First-principles data

Formula & Space group & System & Theory & Remark & Result \\
\hline
α-quartz SiO2 & P3_221 & H_i-v_O associate, spin state with total moment 1 μB for defect charge 0 and 0 μB for defect charge -1, metastable form of the defect at charge 0 & HISS & one charge is never the lowest (negative U); this method missed its lab check & (0/-1) CTL above the VBM 5.94 eV; (0/-1) CTL below the CBM 3.04 eV \\
H on O's site in a stack of amorphous ZrO2 between TiN(001) electrodes with 5.2 more O per nm² & - & 1.9 Å from the electrode's outer plane at interface 1, at a site bonded to 1 Ti + 2 Zr, 8.6×10¹³ per cm² & DFT (PBEsol) & one site in one model; includes a wider rearrangement of the stack; only its sign was checked against measurements & electron barrier shift (positive for an increase in effective work function) -0.13 eV \\
(110)-oriented germanium in which every top surface atom carries one H atom & - & etch step (*Ge)(*GeH)2GeH + NF2(g) → (*Ge)(*GeH)2Ge• + NHF2(g) (NF2• taking H), periodic slab with a lateral area of 1.36 nm² & HSE06-D3(BJ)//r2SCAN+rVV10 with a ωB97M-V cluster correction & r2SCAN+rVV10 missed its lab check on barriers; semilocal DFT tends to lower or remove radicals' barriers & activation energy from the adsorbed state 0.50 eV; energy of the transition state with respect to the infinitely separated reactants 0.39 eV; backward barrier from the surface-bound products 0.79 eV; overall activation energy (maximum energy rise from any state to any later state, desorption included) 0.50 eV \\
a free-standing (110) film of 12 cation layers cut from tetragonal (P42/nmc) Hf0.5Zr0.5O2 & - & indexed on a 3.6 × 3.6 × 5.2 Å cell, Hf and Zr in alternate planes, bare & one-shot HSE06 on r2SCAN+rVV10 orbitals and geometries & not checked against measurements; it may have no barrier to the lower form; only metastable; the k-mesh can miss a band edge & ionisation energy (mean of both faces) 8.18 eV; electron affinity averaged over both surfaces 2.92 eV \\
AlF2 + GeH3F abstraction channel of the gas-phase AlF3 + GeH3 reaction & - & - & ωB97M-V//ωB97X-D3(BJ) & - & quantum tunnelling correction factor at 100 °C from the Eckart model for the highest transition state 1; quantum tunnelling correction factor at 200 °C from the Eckart model for the highest transition state 1; quantum tunnelling correction factor at 300 °C from the Eckart model for the highest transition state 1; quantum tunnelling correction factor at 400 °C from the Eckart model for the highest transition state 1 \\
bare tetragonal SrTiO3(001), SrO-ended & - & ordered monolayer of the alcohol C10H5F17O (R-OH → RO* + H*, R = 1H,1H,2H,2H-perfluorodecyl, H* on a surface anion), 1-molecule cell, 3.3 molecules/nm² & rev-vdW-DF2 & - & number of tail bonds in the gauche conformation 0 per cell; average number of bonds formed with the substrate 2 per molecule; mean bond length between adsorbate O and surface Sr 2.52 Å \\
Si & - & S_Si-Ga_Si associate, charge 0, spin 1/2, about C3v symmetry, nucleus: Si with 4 Si at 2.36 Å, 5.88 Å from the atom with the most spin, mean of 3 alike & hybrid DFT (HSE06) & probably depends on the cell's size; the isotropic part lacks core polarization & weakest principal silicon-29 hyperfine coupling -16.2 MHz; ²⁹Si hyperfine parameter A_2 (principal values ordered by magnitude) -16.3 MHz; largest-magnitude principal value of the ²⁹Si hyperfine tensor -17.0 MHz \\
Ir(cyclo[CH2CH2CHCHCH2CHCHCH])Cp adsorbed on Ir(100) & - & - & rev-vdW-DF2 & an adsorbate's ring lies on the surface, and has nearly left its metal & d_min(Ir_ads-Ir_surf) 2.51 Å; d(C_ads–Ir_surf), shortest 2.12 Å; r_max(C–C), adsorbate-internal bonds 1.53 Å; maximum Ir-C bond length within the adsorbate 2.10 Å \\
product-side complex along the gas-phase abstraction path from RuOF4 + GeH3 to RuOF3 + GeH3F & - & spin doublet & PBE0-D3(BJ)//ωB97X-D3(BJ) & not checked against measurements & 298 K enthalpy referenced to the isolated reactants -303.9 kJ/mol \\
amorphous InGaZnO4 with 6.9 OH per nm² & - & band of the bend of OH bonded to Ga (the lower in wavenumber of 2 such; one mode per cell) at the reacting site before the step O-H* + O-AlMe2* → (O)2AlMe* + CH4 (earlier: AlMe3 monomer binds at O-H and loses Me as CH4), 1.2 nm² cell & DFT (PBEsol) & not checked against measurements; one small patch, and a learned potential made the glass & IR band intensity per simulation cell (electric field along the surface normal) 22 km/mol \\
reaction Ni(CH2CHCH2)2(g) + 3 Al(CH3)3(g) → NiAl(s) + 2 Al(CH2CHCH2)(CH3)2(g) + 5/4 C2H4(g) + 5/2 CH4(g) & - & - & RPBE//rev-vdW-DF2 & this method missed its lab check, putting depositions too far uphill & reaction energy (electronic) -2.25 eV; reaction Gibbs energy at 200 °C with all gaseous species at partial pressures of 1 bar -2.80 eV; reaction Gibbs energy at 300 °C with all gaseous species at partial pressures of 1 bar -2.93 eV; reaction Gibbs energy at 400 °C with all gaseous species at partial pressures of 1 bar -3.05 eV \\
the gas-phase ligand exchange MoO2(acac)2 + BCl3 → MoO2(acac)Cl + BCl2OC(CH3)(CHC(CH3)(O)) & - & acac: acetylacetonate & ωB97X-D3(BJ) & - & transition-state entropy at 298 K and 1 bar relative to the separated reactants, singlet path -185.7 J/(mol K); change in zero-point energy from the separated reactants to the singlet-path transition state 3.8 kJ/mol \\
amorphous 2:3:1 indium-gallium-zinc oxide & - & O atom (bonded to 1 Ga and 2 Zn at 1.83 to 1.89 Å), undefected host, quenched structure no. 6 & r2SCAN with semicore states & such values missed their lab check; a learned potential made the glass & ¹⁷O quadrupolar coupling constant C_Q 4.68 MHz \\
amorphous 1:2:1 indium-gallium-zinc oxide & - & Zn atom (bonded to 4 O; 3.41 Å from the defect) at an O vacancy holding two H (charge 0; as two H on metals; the missing O was bonded to 2 In, 1 Ga and 1 Zn; nearest metals Zn at 2.1 Å, In at 2.2 Å, Ga at 2.3 Å, In at 2.4 Å and In at 3.3 Å) & DFT (r2SCAN) & not checked against measurements; a learned potential made the glass; with the core hole its sign may differ & Zn 1s binding energy shift in the initial-state approximation, relative to the Zn mean in the pristine film 0.34 eV; initial-state chemical shift of the Zn 1s XPS binding energy from the same atom's defect-free value -0.08 eV \\
the second transition state in the aqueous cleavage of the Si-N bond of Si(NHSiH3)(OH)2-NHSiH3 (a cluster model of silicon nitride) by acid hydrolysis with H3O⁺ & - & 3 further explicit waters, etchant at 1 mol/L, associative path; at this point: H transfer & ωB97M-V/SMD//B3LYP-D4 & - & Wiberg index of the scissile Si–N bond to the leaving group 0.42; partial charge on the leaving nitrogen from intrinsic atomic orbital analysis -0.93 e \\
the reaction RuCl2(CO)3* → RuCl2(CO)2* + CO* on Ru(0001) precovered with 15.7 Zn per nm² & - & 1.02 nm² cell & RPBE//rev-vdW-DF2 & it may split as it lands & E_a from the adsorbed reactant 1.43 eV \\
amorphous In-Ga oxide (In:Ga = 1:1) & - & O atom (bonded to 3 In and 1 Ga; 2.65 Å from the defect) at an O vacancy with one H 3.2 Å away (charge -1; as H on metal; the missing O was bonded to 3 In and 1 Ga; the metals nearest to the vacant site are Ga at 1.7 Å, In at 1.8 Å, In at 2.5 Å, Ga at 3.6 Å and Ga at 3.7 Å) & LAK on r2SCAN geometries & such values missed their lab check; a learned potential made the glass; metals trap two of the electrons, and in HSE06 such forms are almost never as stable as charge +1 & ¹⁷O quadrupolar coupling constant C_Q -1.83 MHz \\
reactant complex of the gas-phase abstraction Ru(acac)3 + OH → Ru(CH3C(O)CHC(CH2)O)(acac)2 + H2O & - & triplet; acac: acetylacetonate & PW6B95-D3(BJ)//ωB97X-D3(BJ) & not checked against measurements & 298 K enthalpy referenced to the isolated reactants -44.8 kJ/mol \\
TiO2(101) (anatase, clean surface) & - & O atom (bonded to C and Si, and to Ti of the surface) of intact adsorbed SiMe3(OMe), adsorbed at an areal density of 0.86/nm² & HSE06 ΔSCF on r2SCAN+rVV10 geometries & its lab check passed, but had no case like this & O 1s binding energy (referenced to the vacuum level of the adsorbate-free surface, calibrated to one measured line) 538.16 eV; oxygen 1s core-electron binding energy shift (ΔCEBE) from the same level in the substrate 2.52 eV \\
NbAs & I4_1md & suspended (100)-oriented film, 0.69 nm in thickness,, 4 layers of atoms, upper face decorated with ordered nitrogen adatoms (2.4 nm⁻²), J ∥ [001], T = 300 K & PBEsol on rescaled r2SCAN geometries & not checked against measurements; functionals differ widely on its moments & ballistic-limit G/W 0.853 G₀/nm; Sharvin conductance per unit cross section G_Sh/A 0.0961 ×10¹⁵ S/m²; Sharvin conductance per unit area relative to the bulk value 4.33; ratio of electrical conductivity to that of the bulk for a common constant relaxation time 1.18; majority-spin ballistic conductance fraction G_maj/(G_maj + G_min) 58 %; G_bal/G_bal,clean along the same crystal direction 0.381 \\
layered hexagonal (held flat) ZnO with Li on 8.33% of the cation sites and Al on 8.33% of the cation sites & - & stress-free, one quasi-random Zn40Li4Al4O48 cell & DFT (r2SCAN) & not checked against measurements & E − E_wz 77.2 meV per formula unit \\
clean monoclinic ZrO2(-111) slab & - & C atom (bonded to 3 H and N; one of 3 alike) of intact adsorbed NMe3, adsorbed at an areal density of 0.75/nm² & r2SCAN on r2SCAN+rVV10 geometries & - & ground-state Bader charge of C 0.27 e; Bader atomic charge q(C) in the core-hole final state, hole charge counted -0.81 e; Bader electron gain ΔN of the adsorbate in response to core ionization (overestimates the transferred charge) 0.14; range (max − min) of C 1s shifts over like atoms in the initial-state approximation 0.29 eV \\
regular Si–Si bond with a single additional H atom, near the SiO2/unstrained Si0.5Ge0.5(001) interface & - & at a depth of 0.7 Å in the Si0.5Ge0.5 from interface 2 & HISS & one site in one model; a metastable level in HSE06; the same calculation in HSE06 missed its lab check & energy of the +1/0 transition level relative to the valence-band edge of Si0.5Ge0.5 0.67 eV \\
amorphous Ga2O3 (a-Ga2O3) & - & H atom (of a hydroxyl; nearest O at 1.006 and 1.54 Å; its O has Ga at 1.83 Å (which has 4 O), Ga at 1.94 Å (4 O)) at interstitial H (charge +1; as a hydroxyl; nearest metals Ga at 2.3 Å, Ga at 2.4 Å, Ga at 2.4 Å, Ga at 2.5 Å and Ga at 2.9 Å) & HSE06 on r2SCAN geometries & such values missed their lab check, which had only other elements; a learned potential made the glass & C_Q(²H) 0.169 MHz; quadrupole asymmetry parameter η 0.19 \\